cubic gallium phosphide, Pd_i migration, path: the lowest for long-range travel, charge 0 / PBEsol (remark: not checked against measurements) / lowest principal value of the saddle's elastic dipole less the ground state's orientation average (positive if it expands the crystal) -0.4 eV / middle principal value of the saddle's elastic dipole less the ground state's orientation average (positive if it expands the crystal) 1.6 eV / highest principal value of the saddle's elastic dipole less the ground state's orientation average (positive if it expands the crystal) 2.8 eV
amorphous indium-gallium oxide (1:1 In:Ga), O atom (bonded to 1 In and 2 Ga; 3.40 Å from the defect) at interstitial H (charge +1; as a hydroxyl; nearest metals In at 2.5 Å, In at 2.6 Å, In at 2.7 Å, Ga at 2.8 Å and Ga at 2.8 Å) / r2SCAN (remark: such values missed their lab check; a learned potential made the glass; includes a lasting rearrangement of the glass) / quadrupole coupling C_Q of ¹⁷O 4.22 MHz / field-gradient asymmetry η 0.28
pristine Cu(100), surface Cu atom (bonded to H and 8 Cu, and to Si of the adsorbate; 0.1 Å above the adsorbate-free surface's top heavy atom) beside reacted SiHCl3 (split into Cl2HSi (on Cu) and Cl (on Cu)), 0.99 nm⁻² coverage / r2SCAN on r2SCAN+rVV10 geometries (remark: other products may be lower) / Bader charge of Cu (ground state) 0.06 e / Bader charge of Cu (with the core hole, counting its charge) 0.55 e
beta-Ga2O3 (C2/m), Al on Ga's site next to Be on Ga's site, charge -1, on the Ga site with 6 O at 1.94 to 2.07 Å and the Ga site with 4 O at 1.84 to 1.87 Å, atom: O with 1 Be at 1.84 Å, 2 Ga at 1.98 to 2.07 Å and 1 Al at 1.99 Å, 1.8 Å from the defect / HSE06 ΔSCF on r2SCAN geometries (remark: such values missed their lab check) / core-level O 1s binding-energy shift (relative to the same site in the perfect crystal) -1.04 eV / core-level O 1s binding-energy shift (relative to the mean over O's sites in the perfect crystal) -0.94 eV
a single Fe adatom on monolayer MoSe2 / r2SCAN+rVV10 / distance to the nearest Se atom (at the easiest hop's saddle) 2.38 Å / height above the clean surface's outermost atom (at the easiest hop's saddle) 1.68 Å / Bader charge (at the easiest hop's saddle) 0.46 e / magnitude of its Hirshfeld spin moment (at the easiest hop's saddle) 3.53 μB
hydroxylated hexagonal La2O3(0001), with 10.0 OH per nm², surface O atom (bonded to 3 La, and to Mo of the adsorbate; 0.8 Å below the adsorbate-free surface's top heavy atom) beside intact adsorbed MoO2Cl2, coverage 0.83 per nm² / HSE06 ΔSCF on r2SCAN+rVV10 geometries (remark: its lab check passed, but had no case like this; one of several forms of this termination; the surface is metastable, as it has a lower form; partly dissociated, with a bond stretched by over 18%; a bond of the surface opens; a little less sure, as it converged slowly) / core-level O 1s binding energy (from the vacuum level of the adsorbate-free surface, calibrated to one measured line) 533.89 eV
pristine Al(111), surface Al atom (bonded to 9 Al, and to F of the adsorbate; 0.2 Å above the adsorbate-free surface's top heavy atom) beside reacted ClF3 (split into Cl (on Al) and 3 × F (on Al)), 0.91 nm⁻² coverage / r2SCAN+rVV10 (remark: other products may be lower) / shortest bond length Al-Al 2.77 Å / longest bond length Al-Al 2.95 Å / bond length Al-F (to the adsorbate) 1.82 Å
4H-silicon carbide (#186), Mg–B defect pair (Mg_Si–B_C), 4H polytype, charge -2, spin 1/2, on the quasi-cubic site of C and the quasi-cubic site of Si, about C3v symmetry, nucleus: C with 3 Si at 1.81 to 1.82 Å and 1 Mg at 2.07 Å, 3.43 Å from the atom with the most spin, mean of 3 alike / HSE06 / isotropic ¹³C hyperfine coupling a 11.7 MHz / axial ¹³C hyperfine coupling b (A∥ = a + 2b) 2.55 MHz / net spin on the atom (in its Voronoi cell) 0.024 electrons / net s spin on the atom (in its PAW sphere) 0.002 electrons / net p spin on the atom (in its PAW sphere) 0.012 electrons
thermal CoSi2 ALD with the precursor [Co(acac)2] pulsed before the co-reactant SiH3Cl on the mixed Co–Si termination of CoSi2(110), doses: 10 Pa for 2 s then 100 Pa for 10 s, with 5 s purges, acac: acetylacetonate / a mean-field microkinetic model on r2SCAN+rVV10//rev-vdW-DF2 (worse than guessing on published processes) (remark: this model missed its lab check; the model has no sink for the precursor's carbon, so any that stays limits growth; the precursor may be bound too weakly, as this method favours another spin; saturation is unsure, as dense layers rebuild the surface; no growth of CoSi2, with solid SiC favoured; that may be false, as this functional puts deposition too far uphill) / net Co growth per cycle (300 °C) 0.00 atoms/nm² / net Si growth per cycle (300 °C) 0.00 atoms/nm² / net Co growth per cycle (400 °C) 0.00 atoms/nm² / net Si growth per cycle (400 °C) 0.00 atoms/nm²
initially bare GaAs(110), after adsorbing 1.5 F per nm², 1.35 nm² cell / r2SCAN+rVV10 (remark: a rebuilt layer, which a real surface needn't reach; this method missed its lab check on level shifts) / shift of the vacuum level from the unmodified surface (against the potential deep in the slab) 0.27 eV
amorphous indium-gallium oxide (2:1 In:Ga), O atom (bonded to 2 In and 1 Ga; 2.98 Å from the defect) at an O vacancy holding one H (charge -1; as H on metal; the missing O was bonded to 2 In and 1 Ga; nearest metals Ga at 1.8 Å, In at 2.0 Å, In at 2.4 Å, In at 3.4 Å and In at 3.5 Å) / r2SCAN (remark: not checked against measurements; a learned potential made the glass; it may ionize in a larger cell; metals trap two of the electrons, and in HSE06 such forms are almost never as stable as charge +1; includes a lasting rearrangement of the glass; without the cell's charged background, about 0.2 eV higher per unit of positive charge; with the core hole its sign may differ) / initial-state O 1s binding-energy shift (relative to its element's mean in the defect-free film) 0.48 eV / initial-state O 1s binding-energy shift (relative to the same atom without the defect) 0.04 eV
gas-phase reaction Ni(dmap)2 + CH3 → Ni(CH3N(CH3)CH2CH(CH2)O)(dmap) + CH4, dmap: 1-dimethylamino-2-propoxide / PBE0-D3(BJ)//ωB97X-D3(BJ) (remark: the same calculation in ωB97M-V missed its lab check on activation energies) / activation enthalpy at 298 K (from separated reactants, doublet path) 38.9 kJ/mol
reaction Rh(C2H4)2(Cp)* → Rh(C2H4)2* + (Cp)* on Rh(111) precovered with 5.1 H per nm², surface cell area 1.57 nm² / harmonic transition-state theory on optB88-vdW//rev-vdW-DF2 (remark: the same calculation in rev-vdW-DF2 missed its lab check on clean surfaces' barriers; the path may rise further; only an estimate, as no saddle converged; may be too fast, as any rise to the separated fragments isn't counted) / log10 of the forward rate constant in s⁻¹ (200 °C) 6.1 / log10 of the forward rate constant in s⁻¹ (300 °C) 7.2 / log10 of the forward rate constant in s⁻¹ (400 °C) 8.0
monoclinic ZrO2 (P21/c), Ga on Zr's site next to interstitial F, charge -1, spin 1/2, about C1 symmetry, nucleus: F with 3 Zr at 2.15 to 2.68 Å and 3 O at 2.38 to 2.45 Å, part of the defect, 2.38 Å from the atom with the most spin / r2SCAN on HSE06 geometries (remark: this charge is never the stable one) / net spin on the atom (in its Voronoi cell) 0.001 electrons
adsorbate-free GaN(10-10), ordered monolayer of the thiol C6H6S (R-SH → RS* + H*, R = phenyl, H* on a surface anion), areal density 2.43 nm⁻², 2-molecule supercell / rev-vdW-DF2 (remark: this kind of calculation missed its lab check) / monolayer thickness (from the uncoated surface's top atom to the molecules', not counting H) 3.7 Å
diamond (carbon), Mg–B defect pair (Mg_C–B_C), charge 0, spin 1/2, about Cs symmetry, nucleus: C with 4 C at 1.53 to 1.55 Å, 2.34 Å from the atom with the most spin, mean of 2 alike / DD-PBE0 on HSE06 geometries / isotropic ¹³C hyperfine coupling a 26.4 MHz / axial ¹³C hyperfine coupling b (A∥ = a + 2b) 5.12 MHz / net spin on the atom (in its Voronoi cell) 0.037 electrons